First-principles data

When ZrPdGe₂ (P4/nmm) is calculated with DFT-r2SCAN, the reflectance at 589 nm is 61.11 %, the refractive index at 589 nm is 2.987, the extinction coefficient at 589 nm is 3.851, the refractive index at 193 nm is 1.496 and the extinction coefficient at 193 nm is 2.087.
We ran WC on MgSnTe₂ (P4/nmm) and found that its reflectance at 589 nm is 60.26 %, its extinction coefficient at 589 nm is 3.906, its refractive index at 193 nm is 1.230 and its extinction coefficient at 193 nm is 2.363.
We ran DFT-r2SCAN on Mn₄CoAl₅ (P4/mmm) (-0.5% biaxial strain in the (001) plane) and found that its reflectance at 589 nm is 49.67 %, its refractive index at 589 nm is 2.617, its extinction coefficient at 589 nm is 2.778, its refractive index at 193 nm is 2.019 and its extinction coefficient at 193 nm is 2.337.
When CdNiOS (P4/nmm) is calculated with MS2, the reflectance at 589 nm is 35.17 %, the refractive index at 589 nm is 2.489, the extinction coefficient at 589 nm is 1.785, the refractive index at 193 nm is 1.906 and the extinction coefficient at 193 nm is 1.195.
When MgLa2ZrO6 (R-3) (+1.5% biaxial strain in the (0001) plane) is calculated with HSE06+BSE, the reflectance at 589 nm is 13.43 % and the refractive index at 589 nm is 2.157.
When TaAg (Pm3̄m) (on the lattice of TaRu) is calculated with DFT-r2SCAN, the reflectance at 589 nm is 57.04 %, the refractive index at 589 nm is 2.490, the extinction coefficient at 589 nm is 3.317, the refractive index at 193 nm is 2.655 and the extinction coefficient at 193 nm is 2.104.
We ran DFT-PBEsol on MgIn₂SiTeSe₃ (Cm) and found that its reflectance at 589 nm is 41.37 %, its refractive index at 589 nm is 4.222, its extinction coefficient at 589 nm is 1.238, its refractive index at 193 nm is 1.369 and its extinction coefficient at 193 nm is 2.166.
When Si₂Se₃ (P3̄1m) (on the lattice of Si2Te3) is calculated with rev-vdW-DF2, the reflectance at 589 nm is 35.68 %, the refractive index at 589 nm is 3.632, the extinction coefficient at 589 nm is 1.064, the refractive index at 193 nm is 1.449 and the extinction coefficient at 193 nm is 2.039.
When Cu4Al3Sn3 (P3m1) is calculated with DFT-PBEsol, the reflectance at 589 nm is 72.05 %, the refractive index at 589 nm is 2.946, the extinction coefficient at 589 nm is 5.156, the refractive index at 193 nm is 0.656 and the extinction coefficient at 193 nm is 2.026.
When Ta₃SBr₇ (Cm) (-3% uniaxial strain along [010]) is calculated with OFR2, the reflectance at 589 nm is 26.10 %, the refractive index at 589 nm is 3.058, the extinction coefficient at 589 nm is 0.287, the refractive index at 193 nm is 2.593 and the extinction coefficient at 193 nm is 1.370.
When TiW₂Mn (P4/nmm) (+2.4% biaxial strain in the (001) plane) is calculated with DFT-r2SCAN, the reflectance at 589 nm is 56.98 %, the refractive index at 589 nm is 4.047, the refractive index at 193 nm is 1.166 and the extinction coefficient at 193 nm is 2.988.
We ran DFT-r2SCAN on Co₂Al₃ (I4/mmm) and found that its reflectance at 589 nm is 46.05 %, its refractive index at 589 nm is 3.620, its extinction coefficient at 589 nm is 2.345, its refractive index at 193 nm is 1.446 and its extinction coefficient at 193 nm is 2.681.
When CdZn₃O₄ (P4̄m2) (-2.25% biaxial strain in the (001) plane, other dimensions held) is calculated with DFT-HSE06, the reflectance at 589 nm is 14.09 %, the refractive index at 589 nm is 2.157, the extinction coefficient at 589 nm is 0.277, the refractive index at 193 nm is 1.862 and the extinction coefficient at 193 nm is 0.325.
When Ca₂FeCuO₄ (Cmmm) is calculated with DFT-PBEsol, the reflectance at 589 nm is 16.74 %, the refractive index at 589 nm is 2.148, the extinction coefficient at 589 nm is 0.640, the refractive index at 193 nm is 1.847 and the extinction coefficient at 193 nm is 0.709.
We ran DFT-r2SCAN on SrPd₃Li₂ (P6/mmm) and found that its reflectance at 589 nm is 54.12 %, its refractive index at 589 nm is 2.354, its extinction coefficient at 589 nm is 3.046, its refractive index at 193 nm is 0.923 and its extinction coefficient at 193 nm is 1.547.
We ran r2SCAN-L on D022 VAl3 (I4/mmm) (+3.6% shear strain between [100] and [001]) and found that its reflectance at 589 nm is 55.79 %, its refractive index at 589 nm is 5.292, its extinction coefficient at 589 nm is 2.879, its refractive index at 193 nm is 0.945 and its extinction coefficient at 193 nm is 3.131.
When Ni₂MoS₂Se₄ (P3m1) is calculated with DFT (LDA), the reflectance at 589 nm is 40.76 %, the refractive index at 589 nm is 2.739, the extinction coefficient at 589 nm is 2.124, the refractive index at 193 nm is 1.587 and the extinction coefficient at 193 nm is 1.788.
We ran DFT-PBEsol on Ti₂Pt₈Zn₃InGa₂ (I4/mmm) and found that its reflectance at 589 nm is 56.22 %, its extinction coefficient at 589 nm is 3.360 and its extinction coefficient at 193 nm is 2.042.
We ran MVS on PtCo₃Al₄ (P4/mmm) and found that its reflectance at 589 nm is 48.73 %, its refractive index at 589 nm is 2.367, its extinction coefficient at 589 nm is 2.670, its refractive index at 193 nm is 2.369 and its extinction coefficient at 193 nm is 2.105.
We ran DFT-PBEsol on AgGaO₂ (Pna2₁) (+1% biaxial strain in the (100) plane, other dimensions held) and found that its reflectance at 589 nm is 15.64 %, its refractive index at 589 nm is 2.222, its extinction coefficient at 589 nm is 0.393, its refractive index at 193 nm is 1.917 and its extinction coefficient at 193 nm is 0.720.
When NbIr (P4/mmm) (-1% uniaxial strain along [001]) is calculated with DFT (LDA), the reflectance at 589 nm is 59.45 %, the refractive index at 589 nm is 4.810, the extinction coefficient at 589 nm is 3.701, the refractive index at 193 nm is 1.189 and the extinction coefficient at 193 nm is 2.717.
When TaS₂ (R3̄m) (at 6 GPa) is calculated with r2SCAN+D3(BJ), the reflectance at 589 nm is 42.94 %, the refractive index at 589 nm is 1.702, the extinction coefficient at 589 nm is 2.152, the refractive index at 193 nm is 2.678 and the extinction coefficient at 193 nm is 1.979.
When Pd₁₂AuGe₃ (P4/mmm) (on the lattice of Pd12AuSn3) is calculated with DFT-r2SCAN, the reflectance at 589 nm is 66.48 %, the refractive index at 589 nm is 2.909, the extinction coefficient at 589 nm is 4.408, the refractive index at 193 nm is 1.169 and the extinction coefficient at 193 nm is 1.677.
When tetragonal WO3 (P4/ncc) (+0.75% uniaxial strain along [001]) is calculated with DFT-r2SCAN (remark: doubtful), the reflectance at 589 nm is 25.04 % and the extinction coefficient at 589 nm is 0.145.